ordered BaHf0.5Zr0.5O3 (P4/mmm, No. 123) / PBEsol / lattice constant a: 4.172 Å / c: 8.347 Å
(1 0 0) rocksalt GeTe surface, d_slab = 18.0 Å / r2SCAN / VBM depth below vacuum: 4.3 eV
zincblende Si0.5Sn0.5 / r2SCAN / theoretical largest energy gap near the Fermi level: 0.766 eV / theoretical HOMO-LUMO energy gap ΔEHL: 0.766 eV
Al3Ga3P2As4 (P3m1, No. 156), neutral missing gallium atom (site 2 of 3), 36-atom cell, chemical potentials of the pure elements / PBE (remark: doubtful: it includes the strain energy of another functional's geometry) / formation enthalpy: 2.8 eV
Y2Ni2Ge, (100) film, about 8 Å thick (on the ordered crystal's own axes), with Co for the outermost Ni / r2SCAN / WF: 3.5 eV
Nb2TiVO8 (Cm) / rev-vdW-DF2 / mean density of states in a window of roughly ±0.4 eV centred on EF: 0.415 states/eV per atom / near-EF spin polarization: 49.94 % / largest single-site spin moment (m_max): 1.686 μ_B
Sr, thin (10-10)-oriented layer, thickness ≈ 11 Å / PBEsol (remark: doubtful: the average over energy may be far from the value at the Fermi level itself, and can even change the other way) / mean density of states in a window of roughly ±0.2 eV centred on EF: 1.508 states/eV per atom
Ag3Sb (Pmmn), (100) surface, 7.4 Å film / PBEsol+D3 / WF: 4.7 eV
1T-PtSe2, 2D sheet, 2 ML / LDA / VBM depth below vacuum: 5.1 eV
ordered MoS1.25Se0.75 (Pm, No. 6), neutral hydrogen in an interstitial position, 24-atom cell, chemical potentials of the pure elements / PBE+D3(BJ) / formation enthalpy: 1.2 eV
YSc4N5 (C2/m) / PET-OMAD-S (machine-learned potential) / arithmetic mean of the Voigt and Reuss shear moduli: 148.6 GPa / aggregate Young's modulus Y (VRH): 353.7 GPa
In2GaAsSb2 (P3m1), Te substituting for Sb (next to 1 Ga and 3 In), 1 in 8 / MACE-MPA-0 (machine-learned potential) / substitution energy: -0.3 eV
Mn2Fe3 (Fmmm) / r2SCAN / mean density of states in a window of roughly ±0.2 eV centred on EF: 0.921 states/eV per atom / near-EF spin polarization: 56.84 % / largest single-site spin moment (m_max): 2.484 μ_B
WMoTe4, As substituting for Te (next to 2 Mo and 1 W) in a sheet, 1 in 24 / r2SCAN / lattice constant a: 3.549 Å / b-axis length: 6.147 Å / vertical distance between the top and bottom atoms: 3.724 Å / mean dopant-site bond length (CN = 3): 2.561 Å / change in the in-plane area per atom: -0.763 %
SnZrSe2S2 (P2/m, No. 10), 2D sheet, 3 ML / PBE+D3(BJ) / average nearest-neighbor distance ⟨dNN⟩: 2.584 Å / vertical distance between the top and bottom atoms: 15.01 Å / average layer spacing d_avg: 5.947 Å
Al5GaSb6 (Pm, No. 6), neutral missing antimony atom (site 3 of 6), 24 atoms per supercell / mBJ (remark: doubtful) / net magnetic moment of the simulation cell (spin only): 0.333 μ_B / largest single-site spin moment (m_max): 0.025 μ_B
MoSeTe (C2/m, No. 12), 2D sheet, 1L nanosheet / optB86b-vdW / VBM depth below vacuum: 5.2 eV
TiPbO3 (Pmm2, No. 25), phosphorus dopant on an oxygen site (site 1 of 3), +0.75% biaxial strain in the (100) plane, 1/18 doping / PBE / net magnetic moment of the simulation cell (spin only): 0.922 μ_B / largest single-site spin moment (m_max): 0.230 μ_B
Zn3SSe2 (P3m1) / PET-OMAD-S (machine-learned potential) / formation energy per atom: -0.7 eV atom⁻¹
(0 0 1) Co3B surface (Pnma, No. 62), d_slab = 4.3 Å / PBEsol / specific surface energy: 3.0 J/m^2
Li2Si (R-3m, No. 166), cadmium dopant on a lithium site (11-fold site), 1 out of 16 / PW91 / mean density of states in a window of roughly ±0.4 eV centred on EF: 0.199 states/eV per atom
ScInGeSiO7 (P1) / revPBE (remark: doubtful: it includes the strain energy of another functional's geometry) / mixing energy relative to Sc2GeSiO7 and In2GeSiO7 in the Cm structure: 0.080 meV per atom
ZrSr2O4 (Pbam, No. 55) / PBE / formation energy per atom: -3.1 eV atom⁻¹
(1 1 1) CaF2-type In2Au surface, d_slab = 11.6 Å / PBE / WF: 4.0 eV
WMo2 (Cmmm), (010) surface, 19.8 Å film / r²SCAN+rVV10 (remark: doubtful: it includes the strain energy of another functional's geometry) / specific surface energy: 3.6 J/m^2
AgRb2Sb (Cmcm, No. 63) / PBEsol (remark: doubtful) / one-third of the trace of the high-frequency dielectric tensor: 7.026 / long-wavelength index of refraction (isotropic average): 2.651
In5AlAg6O12 (P-31m, No. 162) / PBEsol / average volume per atom: 14 Å³ per atom
Mo3ZrSe3Te5 (Pm, No. 6) / vdW-DF-C09 (remark: doubtful: it includes the strain energy of another functional's geometry) / formation energy per atom: -0.4 eV atom⁻¹
(1 1 0) γ-CuBr surface, d_slab = 8.1 Å / revPBE (remark: doubtful: it includes the strain energy of another functional's geometry) / specific surface energy: -0.1 J/m^2
ordered Sn0.25Ge0.75 (R3m, No. 160), neutral missing germanium atom (next to 3 Ge and 1 Sn), 28-atom supercell, Ge-rich conditions / PBEsol / formation enthalpy: 1.5 eV
(1 0 0) VTaO5 surface (Pmn21, No. 31), d_slab = 9.4 Å / PBEsol (remark: doubtful: it includes the strain energy of another functional's geometry) / specific surface energy: 0.7 J/m^2
(11-20) SnPb4Se5 surface (R-3m, No. 166), d_slab = 6.6 Å / r2SCAN / E_vac − E_CBM: 4.0 eV